* Au3CuSn4 in P2/m, +1.5% uniaxial strain along [001]: PET-OMat-S (machine-learned potential) average volume per atom 22.9 A^3/atom